First-principles data

clean NiAl(110), surface Al atom (bonded to 6 Ni and 4 Al, and to O of the adsorbate; 0.1 Å above the adsorbate-free surface's top heavy atom) beside intact adsorbed H2O2, coverage = 1.08/nm2 / r2SCAN ΔSCF on r2SCAN+rVV10 geometries (remark: its lab check passed, but had no case like this; its calibration, in a metal, may not carry over; at best metastable, as a reacted form is lower) / Al 2p3/2 XPS peak position on a Fermi-referenced binding-energy scale calibrated with one measured line: 72.75 eV
NTi (Fm-3m, cubic), randomly placed O atoms on N sites, 5.8 defects per 100 lattice sites, i.e. 12% of the N sublattice / DFT (PBEsol) / root-mean-square displacement of atoms from their ideal lattice positions: 0.05 Å / largest principal strain against the perfect crystal at equal volume (in any cell, uncertain by up to 2 points): 0.1 %
the gas-phase dissociative ionization e⁻ + AlFCl → AlF + Cl⁺ + 2 e⁻ / ωB97M-V//ωB97X-D3(BJ) (remark: not checked against measurements) / thermodynamic threshold (T = 0 K): 15.70 eV
4H-CSi, boron atom occupying a silicon lattice site (B_Si), at the h site of Si, total magnetic moment 1 μ_B for q = 0 and 0 μ_B for q = -1 / r2SCAN + one-dimensional multiphonon theory with HSE06 coupling (remark: such values missed their lab check badly, and real capture can be far faster) / direct multiphonon electron capture cross-section at room temperature, charge state 0: 1.9e-22 cm²
Fe (Im-3m, cubic), sheared along [100] on (001), cell otherwise free to relax / DFT (PBEsol) / G (small strain): 134 GPa
a-Ta2O5 with an OH site density of 4.7 sites/nm², inhibitor layer of bis(dimethylamino)dimethylsilane (bound by SiMe2(NMe2)2 + H* → SiC4H12N* + C2H7N), grafting density 0.8 molecules/nm², 1.27 nm² simulation cell / r2SCAN+rVV10 (remark: one patch of a glass that a learned potential made; the slab has a lower form) / slab E_HOMO (vacuum level = 0): -5.64 eV / vacuum-referenced conduction band minimum (CBM) of the slab: -2.58 eV
SiO2 on Si0.75Ge0.25(110) strained to Si, Si atom (bonded to 4 O at 1.61 to 1.63 Å; 5.5 Å into the amorphous SiO2 from the interface) in a stack / HSE06 ΔSCF (remark: atoms' shifts narrowly missed their lab check; one small model of the interface; the frozen core made Si's shifts 12% too large in test molecules; includes this model's interface dipole) / Si 2p binding energy shift relative to the average inside the Si0.75Ge0.25 layer: 3.87 eV
bare C54-TiSi2(001), reaction Ru(tmm)(CO)3 → Ru(tmm)(CO)2* + CO* (Ru(tmm)(CO)3 = tricarbonyl(trimethylenemethane)ruthenium) at a full inhibitor layer of (dimethylamino)trimethylsilane (bound by SiMe3(NMe2) → SiC3H9* + C2H6N*; 1.3 per nm²), 1.57 nm² cell, gas at 10 Pa / transition-state theory on r2SCAN+rVV10 (remark: not checked against measurements; from a constrained structure, not a true saddle; the inhibitors move aside, over an unknown barrier; the product can fall back, so it assumes a further step that takes 1 s; the slab has a lower form; with estimated vibrations) / log10 of net reaction events per site per second at 150 °C, disregarding competing reactions: -1.7 / log10 of net reaction events per site per second at 250 °C, disregarding competing reactions: -4.3 / log10 of net reaction events per site per second at 350 °C, disregarding competing reactions: -6.1
amorphous indium zinc oxide with an atomic In:Zn ratio of 2:1, In atom (bonded to 5 O; to 4 O without the defect; 3.57 Å from the defect) at an O vacancy (charge +2; the missing O was bonded to 3 In; nearest metals In at 2.2 Å, In at 2.2 Å, In at 2.8 Å, In at 3.3 Å and In at 3.6 Å) / DFT (r2SCAN) (remark: such values missed their lab check, which had only other elements; a learned potential made the glass; includes a lasting rearrangement of the glass) / indium-115 quadrupolar coupling C_Q: -218 MHz / EFG asymmetry parameter η: 0.71
Cl-terminated Si(100)-(2×1) (one Cl per dimer atom) vs. a-SiO2 (4.1 OH/nm²), initial uptake of Ge2H6 with no inhibitor, precursor partial pressure 10 Pa / transition-state theory on ωB97M-V//r2SCAN+rVV10 (no better than guessing on published processes) (remark: r2SCAN+rVV10 missed its lab check on sticking probabilities; first steps on ideal surfaces, not a film's selectivity; one patch of a glass that a learned potential made; the limits are for a further step that takes 1 s or no time; the slab has a lower form; this approach missed its lab check on selectivity; uptake on Cl-terminated Si may be too low) / lower bound of the common logarithm of the Cl-terminated Si to SiO2 uptake-rate ratio at T = 400 °C: -6.5 / lower bound of the common logarithm of the Cl-terminated Si to SiO2 uptake-rate ratio at T = 500 °C: -7.3 / lower bound of the common logarithm of the Cl-terminated Si to SiO2 uptake-rate ratio at T = 600 °C: -8.0 / log10 uptake rate ratio (Cl-terminated Si/SiO2, 400 °C, upper bound): 0.0 / log10 uptake rate ratio (Cl-terminated Si/SiO2, 500 °C, upper bound): 0.0 / log10 uptake rate ratio (Cl-terminated Si/SiO2, 600 °C, upper bound): 0.0
the gas-phase reaction AlF(OH)2 → Al(OH)2 + F / a collision-limit estimate on CCSD(T)//PBE0-D3(BJ) (remark: not checked against measurements) / maximum possible log10 k∞ at 200 °C, k∞ in s⁻¹: -55.7 / maximum possible log10 k∞ at 300 °C, k∞ in s⁻¹: -43.0 / maximum possible log10 k∞ at 400 °C, k∞ in s⁻¹: -34.1
surface reaction CH3CH(CH2)OH_ads → CH3C(CH2)OH_ads + H_ads on single-crystal Rh(111) / harmonic transition-state theory on RPBE//rev-vdW-DF2 / log₁₀ of the forward rate constant kf (s⁻¹) at 200 °C: 7.4 / log₁₀ of the forward rate constant kf (s⁻¹) at 300 °C: 8.4 / log₁₀ of the forward rate constant kf (s⁻¹) at 400 °C: 9.2 / log10 of the reverse rate coefficient in s⁻¹ per surface site at 300 °C, for unit coverages of the reacting species: 7.1
reaction GeF2Br2(g) → GeF2Br(g) + Br(g) / r2SCAN-D4//ωB97X-D3(BJ) (remark: not checked against measurements) / BDE at 0 K: 3.23 eV
Mg/Mo co-substituted Pca2₁ ZrO2 (Mg on 3.12% of cation sites, Mo on 3.12% of cation sites), stress-free, Zr30MgMoO64 SQS supercell, one configuration / DFT-LDA (remark: not checked against measurements) / unit-cell dimension a: 5.206 Å / b lattice parameter: 5.006 Å / lattice constant c: 5.025 Å
a-SiO2 with an OH site density of 4.1 sites/nm², reaction triazole → C2H2N3* + H* (by N-H scission, opening one of the surface's Si-O bonds; triazole = 1,2,4-triazole), 1.45 nm² supercell, gas pressure 10 Pa / transition-state theory on HSE06-D3(BJ)//r2SCAN+rVV10 (remark: r2SCAN+rVV10 missed its lab check on sticking probabilities; one patch of a glass that a learned potential made; the slab has a lower form; with estimated vibrations) / log10 k_fwd (k_fwd in s⁻¹, adsorbed reactant) at 250 °C: -3.8
gas-phase reaction GeF4(NH3) → GeF4 + NH3 / ωB97M(2)//PBE0-D3(BJ) (remark: not checked against measurements) / BDE at 298 K: 67.5 kJ/mol
the gas-phase ligand exchange Ir(hfac)(CO)2 + AlH3 → IrH(CO)2 + AlH2(hfac), hfac: hexafluoroacetylacetonate / transition-state theory with Eckart tunneling on ωB97M-V//ωB97X-D3(BJ) (remark: not checked against measurements; overstated, as the saddle lies below the reactants; the pair may be trapped as a complex) / log₁₀ of the rate coefficient in cm³ molecule⁻¹ s⁻¹ at 100 °C in the high-pressure limit: -10.4 / log₁₀ of the rate coefficient in cm³ molecule⁻¹ s⁻¹ at 200 °C in the high-pressure limit: -11.0 / log₁₀ of the rate coefficient in cm³ molecule⁻¹ s⁻¹ at 300 °C in the high-pressure limit: -11.4 / log₁₀ of the rate coefficient in cm³ molecule⁻¹ s⁻¹ at 400 °C in the high-pressure limit: -11.6
Gd–Ce co-doped polar o-phase HfO2 (Pca2_1) with Gd on 6.25% and Ce on 3.12% of cation sites, compensated by vacancies on 1.56% of O sites, stress-free, Hf29Gd2CeO63 SQS supercell, one configuration / DFT (PBEsol) / mean static relative permittivity at constant strain: 23.3 / low-frequency dielectric constant along [100], the long axis, at constant strain: 20.7 / static dielectric constant along b at fixed strain: 25.0 / static dielectric tensor component ε33 at fixed strain, with 3 along the polar axis c: 24.2
monoclinic HfO2 (P21/c), Si on Hf's site next to interstitial N, charge +3, C1 symmetry / DFT (r2SCAN) / ⟨d(N–O)⟩ over 2 O neighbors of the defect N: 1.374 Å / ⟨d(Si–O)⟩ over 3 O neighbors of the defect Si: 1.727 Å / total spin moment m_spin: 0 Bohr magnetons
the gas-phase reaction B(OEt)3 + NH3 → B(NH2)(OEt)2 + EtOH / CCSD(T)//PBE0-D3(BJ) (remark: not checked against measurements; the barrier from the reactants' complex may be much higher) / one-step enthalpic barrier at 298 K, measured from the isolated reactants: 105.5 kJ/mol
adsorbed AlCl3 on bare Al(111), 0.91 intact molecules per nm² / rev-vdW-DF2 / shortest adsorbate Al–surface Al bond length: 2.60 Å
gas-phase dissociative electron attachment e⁻ + Mg(NH2)(NEtMe) → Mg(NEtMe) + NH2⁻ / ωB97M-V//ωB97X-D3(BJ) (remark: not checked against measurements) / thermodynamic threshold (T = 0 K): 3.03 eV
bixbyite In2O3 (Ia-3), Zn on In's site, charge 0, spin 1/2, on the In site with 6 O at a mean 2.19 Å, about C2 symmetry, nucleus: In with 6 O at 2.12 to 2.24 Å, 4.93 Å from the atom with the most spin, mean of 2 alike / PBEsol on HSE06 geometries (remark: a lower, rearranged state exists; the isotropic part lacks core polarization) / isotropic hyperfine coupling constant a_iso for ¹¹⁵In: -13.7 MHz / anisotropic ¹¹⁵In hyperfine interaction constant b (A∥ = a + 2b): 0.73 MHz
elementary step CH2CCHCCH2* + * → CH2CCHCCH* + H* on θ-CuAl2(001) with Al termination / harmonic transition-state theory on rev-vdW-DF2 (remark: this method missed its lab check on barriers) / log₁₀ of the forward rate constant kf (s⁻¹) at 200 °C: 2.8 / log₁₀ of the forward rate constant kf (s⁻¹) at 300 °C: 4.7 / log₁₀ of the forward rate constant kf (s⁻¹) at 400 °C: 6.0 / log10 of the reverse rate coefficient in s⁻¹ per surface site at 300 °C, for unit coverages of the reacting species: 9.7